DFT results

According to r²SCAN, 99Ru Mössbauer spectroscopy of Ru₂MnAl in Fm3̄m has a Ru IS vs. Ru metal of -0.24 mm/s, an eQV_zz(Ru) of -0.01 mm/s, a ruthenium electric field gradient (V_zz) of -0.14 ×10²¹ V/m² and a η of the EFG at Ru of 0.00.